DFT results

SiSF8 (space group R3m) / HSE06+D3 / net magnetic moment μ 0.00 μB per atom
CaSc<sub>4</sub>Tb<sub>3</sub>Te<sub>8</sub> (space group R-3m) / r2SCAN, from the optical spectrum / free-carrier plasma frequency ω<sub>p</sub> 4.10 eV
AgCu<sub>2</sub>NaO<sub>4</sub> (space group C2/m) / r2SCAN+U / density ρ 5.73 g/cc / energy relative to the most stable decomposition products 43 meV/atom
MAX-phase CGaNb<sub>2</sub>, spin-orbit: if heavy / r²SCAN / lowest principal value of ρ<sub>e</sub>-ph at room temperature from r2SCAN with any correction for spin-orbit interaction 18.81 uOhm cm / r2SCAN electrical resistivity anisotropy ratio (max/min, including any SOC correction) 2.75 / ρ<sub>ph</sub>(77 K) from Ziman's formula (r2SCAN, with any SOC correction) 2.94 uOhm cm / temperature coefficient of the phonon-limited resistivity at room temperature (r2SCAN, with any spin-orbit correction) 0.400 % per K / Drude relaxation time at room temperature (r2SCAN, with any spin-orbit correction) 9.8 fs / ħω_p (r2SCAN, incl. any SOC correction) 4.58 eV
Sr6La2Al5Ta3O24 (space group R-3m) / HSE06 / computed band gap E<sub>g</sub> 4.99 eV
beta-CN<sub>2</sub>Sr / r2SCANh / net magnetic moment μ 0.00 μB per atom
Se<sub>2</sub>Ti (space group P6<sub>3</sub>/mmc) / r2SCAN+D4 / net magnetic moment μ 0.00 μB per atom
BBeC<sub>2</sub>LiMg (space group Pmma) / TASK / computed band gap E<sub>g</sub> 0.00 eV
Bi<sub>2</sub>FeGaO<sub>6</sub> (space group P1) / r2SCAN+U / shear modulus μ 46 GPa / E 116 GPa
FeNi<sub>5</sub> (space group Cmmm) / r²SCAN / atomic volume 10.7 Å³ per atom
Dy<sub>2</sub>O<sub>2</sub>Se (space group P-3m1) / r²SCAN / clamped-ion permittivity ε<sub>∞</sub> computed with the r2SCAN functional 5.12
Cu4SiS5 (space group I-4) / r²SCAN / formation energy -0.49 eV/atom
Bi<sub>4</sub>CsHf<sub>3</sub>Te (space group P6/mmm) / r²SCAN / net magnetic moment μ 0.00 μB per atom
Be<sub>3</sub>S<sub>2</sub>Se (space group Cmc2<sub>1</sub>), temperature: 300 / HSE06 / κ<sub>L</sub>,c (300 K, BTE, HSE06) 57.71 W/m-K
As<sub>2</sub>Cd (space group P4<sub>1</sub>2<sub>1</sub>2), temperature: 300, bands: hse06, doping: 20 / Boltzmann transport at a constant relaxation time (r2SCAN's bands fitted to HSE06's, with spin-orbit coupling) / Seebeck coefficient at room temperature and an electron concentration of 10²⁰ cm⁻³ in the constant relaxation time approximation -81 uV/K / transport effective mass of electrons for n = 10²⁰ cm⁻³ at room temperature 0.28 m0 / Fermi surface complexity factor at room temperature for an electron concentration of 10²⁰ cm⁻³ 3.2 / maximum n-type power factor at room temperature (τ = 10 fs) 3.6 μW/(cm K²) / maximum n-type power factor along the best axis at room temperature (τ = 10 fs) 3.9 μW/(cm K²) / n-type PF_best/PF_worst at room temperature and the optimal doping for the best axis 1.3
Sn2P2S6 (space group R-3) / Meep, on r2SCAN with the gap of HSE06 / extinction ratio of the wire grid at 365 nm 16.6 dB / transmission of the wire grid at 365 nm 73 %
PaTc<sub>2</sub>Y<sub>2</sub> (space group C2/c) / PBEsol / net magnetic moment μ 0.00 μB per atom
ScTe<sub>2</sub>Y (space group R-3m) / r²SCAN / energy width of the hyperbolic regime 0.00 eV / C* (CIE L*C*h) 35 / CIELAB lightness 51 / CIE a* 35 / b* (yellowness/blueness) 7 / plasma energy (minimum over polarisation directions) 4.96 eV
Al<sub>2</sub>MgTe<sub>4</sub> (space group I4/m) / HSE06+D3 / computed band gap E<sub>g</sub> 1.91 eV
TaPd4 (space group I4/m) / phonons alone in r2SCAN, at 300 K / electronic mean free path ℓ at room temperature calculated with r²SCAN 4.7 nm
NF3 (space group R3m) / r2SCAN+rVV10 / atomic volume 14.2 Å³ per atom
PdRhW (space group Imm2) / r²SCAN / Allen-Dynes logarithmic average frequency ω<sub>ln</sub> calculated with the r2SCAN functional 16.0 meV / London magnetic penetration depth of the defect-free crystal from r2SCAN 37 nm / intrinsic coherence length ξ<sub>0</sub> from r²SCAN 932 nm / spread of SC gap Δ(k) over the FS, r2SCAN 119 % / twice the first moment of the Eliashberg function α²F(ω) in r2SCAN 140 meV²
AsInSSi (space group R3m) / HSE06 / smallest HSE06 direct gap between the first and second conduction bands near the band edge (up to 5 eV) 0.49 eV / HSE06-calculated limited DOS effective mass of electrons 1.03 m0
O<sub>8</sub>Sc<sub>4</sub>Sr<sub>3</sub> (space group R-3m) / r²SCAN / plasma energy (minimum over polarisation directions) 3.51 eV / ratio of the two largest principal plasma energies (smaller/larger) 1 / solar absorptance of a flat surface 53 % / visible light transmittance of a film 10 nm thick 97 % / localised surface plasmon Q factor (−ε<sub>1</sub>/ε<sub>2</sub>) for 633 nm light 0.62 / spectral reflectance at 633 nm 36 %